r2SCAN run on Si dangling bond (backed by two C and one O) with added H near the interface of SiO2 on 3C-SiC(001), 0.8 Å into the 3C-SiC from interface 1 (remark: one site in one model; a lower structure may be missing; the same calculation in HSE06 missed its lab check) finished: energy gain on capture of a free H atom (positive if bound) without change of the charge state 0 = 3.45 eV, binding energy (positive if bound) relative to a free H atom (Fermi level at the VBM of 3C-SiC) = 2.16 eV, binding energy (positive if bound) relative to a free H atom (Fermi level at mid-gap of 3C-SiC) = 3.02 eV, binding energy (positive if bound) relative to a free H atom (Fermi level at the CBM of 3C-SiC) = 3.45 eV